Computed values

| compound | space group | system | theory | remark | E_form [eV] | experiment |
|---|---|---|---|---|---|---|
| W2B | I4/mcm | neutral W vacancy, under -2% of biaxial strain in the (001) plane, 24-atom cell, W-rich | PW91 | doubtful: it includes the strain energy of another functional's geometry | 2.26 | - |
| Cu | Fm-3m | neutral Cu vacancy, 27-atom cell, from the pure elements | LDA | - | 1.29 | Cu (fcc, Fm-3m): vacancy formation energy 1.27 eV (quenching) |
| In2AlN3 | P3m1 | neutral In vacancy (site 2 of 2), 24-atom cell, from the pure elements | PET-OMat-S (machine-learned potential) | - | 5.59 | - |
| TaAsO5 | Pnma | neutral O vacancy (site 1 of 4), 28-atom cell, from the pure elements | GGA-PBE | doubtful | 2.31 | - |
| BiIn2Sb | R3m, rhombohedral | neutral antimony-on-bismuth antisite, under +0.8% of biaxial strain in the (0001) plane ({111} on the underlying cubic axes), 28-atom cell, from the pure elements | LDA | doubtful: it includes the strain energy of another functional's geometry | -0.18 | - |
| alpha-SnO | P4/nmm | neutral O vacancy, under -0.75% of biaxial strain in the (001) plane, 32-atom cell, O-rich | rVV10 | doubtful: it includes the strain energy of another functional's geometry | 4.02 | - |
| Cd2Zn2S3Se | P3m1 | neutral Cd vacancy (site 1 of 2), 32-atom cell, from the pure elements | r²SCAN | - | 4.18 | - |
| As2GaIn2P | P-4m2, tetragonal | neutral oxygen in an interstitial position, 24-atom cell, from the pure elements | LAK | doubtful: it includes the strain energy of another functional's geometry | -1.66 | - |
| WSTe | P-6m2 | neutral Te vacancy, 24-atom cell, from the pure elements | GGA-PBE | doubtful: it includes the strain energy of another functional's geometry | 0.99 | - |
| Mg5O6Zn | P-6m2, hexagonal | neutral vacant oxygen site (site 2 of 4), 36-atom cell, from the pure elements | revTPSS | doubtful: it includes the strain energy of another functional's geometry | 6.35 | - |
| S3Sb4SeTe2 | - | neutral vacant tellurium site (6-fold site) in a sheet, 20-atom cell, from the pure elements | r²SCAN+D3(BJ) | doubtful: it includes the strain energy of another functional's geometry | 1.44 | - |
| AlCu2InO4 | P-3m1, trigonal | neutral vacant oxygen site (next to 3 Al and 1 Cu), 32-atom cell, from the pure elements | GGA-PBEsol | doubtful: it includes the strain energy of another functional's geometry | 5.43 | - |
| Ge7Si3 | Cm | neutral Ge vacancy (site 7 of 7), 30-atom cell, Ge-rich | PET-MAD-S 1.6 (machine-learned potential) | - | 2.67 | - |
| chalcopyrite As2BeSi | - | neutral silicon-on-beryllium antisite, 32-atom cell, from the pure elements | LDA | doubtful: it includes the strain energy of another functional's geometry | 2.12 | - |
| Ge3SiSn2 | P3m1, trigonal | neutral tin self-interstitial, 24-atom cell, from the pure elements | PBE+D3(BJ) | doubtful: it includes the strain energy of another functional's geometry | 2.49 | - |
| Mo2S2SeTe | P3m1, trigonal | neutral vacant selenium site, 24-atom cell, from the pure elements | PBE+D3(BJ) | - | 3.12 | - |
| As2BSc | Cm, monoclinic | neutral oxygen in an interstitial position, 36-atom cell, from the pure elements | MACE-MPA-0 (machine-learned potential) | - | -3.41 | - |
| Ba2TaZrO6 | P4/mmm | neutral O vacancy (next to 2 Zr), 30-atom cell, from the pure elements | MACE-MPA-0 (machine-learned potential) | - | 6.56 | - |
| CdPb2S2Se | P-3m1, trigonal | neutral lead self-interstitial, 24-atom cell, from the pure elements | AM05 | doubtful: it includes the strain energy of another functional's geometry | 3.35 | - |
| GeO4Si | Cmmm, orthorhombic | neutral vacant silicon site, 24-atom cell, from the pure elements | SevenNet-0 (machine-learned potential) | - | 14.53 | - |
| AsPb2Pd3 | R-3m, rhombohedral | neutral lead-on-palladium antisite, 24-atom cell, from the pure elements | MACE-MPA-0 (machine-learned potential) | - | 1.27 | - |
| AlAs2Ga | P3m1, trigonal | neutral vacant aluminum site, under -0.8% of biaxial strain in the (0001) plane, 36-atom cell, from the pure elements | MACE-MPA-0 (machine-learned potential) | - | 3.02 | - |
| AlAs2In2Sb | P3m1, trigonal | neutral vacant indium site (next to 4 As), 24-atom cell, from the pure elements | SevenNet-0+D3(BJ) (machine-learned potential) | - | 1.88 | - |
| GeO8Si2Ti | Immm, orthorhombic | neutral vacant oxygen site (next to 2 Si and 1 Ti), 36-atom cell, from the pure elements | r²SCAN | - | 6.16 | - |
| In2LaN3 | P-3m1, trigonal | neutral nitrogen self-interstitial, 24-atom cell, from the pure elements | PET-OMat-S (machine-learned potential) | - | 2.21 | - |
| Cd2Mg2S3Se | Cmmm, orthorhombic | neutral vacant selenium site, under -1% of biaxial strain in the (010) plane ({001} on the underlying tetragonal axes), 32-atom cell, from the pure elements | LDA | doubtful: it includes the strain energy of another functional's geometry | 2.77 | - |
| HZO (HfZrO4) | Pc, monoclinic | neutral vacant zirconium site, 24-atom cell, from the pure elements | GGA-PBE | doubtful: it includes the strain energy of another functional's geometry | 15.69 | - |
| HfO8TiZr2 | Cmm2, orthorhombic | neutral vacant oxygen site (site 4 of 4), 24-atom cell, from the pure elements | GGA-PBEsol | - | 6.40 | - |
| cubic Laves phase Pd2Sr | - | neutral vacant palladium site, 24-atom cell, Pd-rich | PET-MAD-S 1.6 (machine-learned potential) | - | 1.84 | - |
| cobalt ditelluride (CoTe2) | Pnnm, orthorhombic | neutral carbon in an interstitial position, 24-atom cell, Te-rich | r²SCAN | - | 4.09 | - |
| Cd4S3Se | P3m1, trigonal | neutral selenium-on-sulfur antisite (site 1 of 3), 32-atom cell, from the pure elements | r²SCAN | - | 0.15 | - |
| magnesium germanium nitride (MgGeN2) | R3m, rhombohedral | neutral germanium self-interstitial, 28-atom cell, from the pure elements | r²SCAN | - | 4.27 | - |